Within HSE06 ΔSCF on r²SCAN+rVV10 geometries, an N atom (bonded to N and C, and to Hf of the surface) of intact adsorbed benzotriazole on fluorinated (-111) facet of m-HfO2 (θ_F = 18.3 nm⁻²) (adsorbed at a surface density of 0.76 × 10¹⁴ per cm²) (remark: its lab check passed, but had no case like this; the surface is metastable, as it has a lower form; a bond of the surface opens) is found to have a N 1s core-level binding energy (CLBE, from the surface's pre-adsorption vacuum level, aligned to one measured peak) of 407.32 eV. A surface N atom (bonded to 2 Si, and to Si of the adsorbate; 0.2 Å below the adsorbate-free surface's top heavy atom; one of 2 alike) beside reacted Si2Cl6 (split into Cl4Si2 (on N and Si) and 2 × Cl (on Si)) on adsorbate-free β-Si3N4(0001) (adsorbed at a surface density of 0.67 × 10¹⁴ per cm²) was studied in r²SCAN ΔSCF on r²SCAN+rVV10 geometries (remark: its lab check passed, but had no case like this; the surface is metastable, as it has a lower form; other products may be lower), where its N 1s core-level binding energy (CLBE, from the surface's pre-adsorption vacuum level, aligned to one measured peak) equals 403.62 eV, its N 1s core-level shift with respect to the substrate line equals 0.99 eV, its N 1s XPS shift due to initial-state effects, measured from the substrate's own peak equals 1.05 eV and its final-state contribution to the N 1s core-level shift relative to the substrate peak equals -0.06 eV. An N atom (bonded to 2 C and Zr, and to Si of the surface) of intact adsorbed Zr(NEtMe)4 on dried amorphous SiO2, with strained, exposed Si and 1.4 free OH per nm² (coverage 0.69 per nm²) was studied in HSE06 ΔSCF on r²SCAN+rVV10 geometries (remark: its lab check passed, but had no case like this; one small patch, and a learned potential made the glass; the surface is metastable, as it has a lower form; at best metastable, as a reacted form is lower), where its N 1s core-level binding energy (CLBE, from the surface's pre-adsorption vacuum level, aligned to one measured peak) equals 404.61 eV.